AgGaTe2 (I-42d), interstitial H by r²SCAN+rVV10 → change in the cell's net magnetic moment due to a single hydrogen interstitial 0.00 μB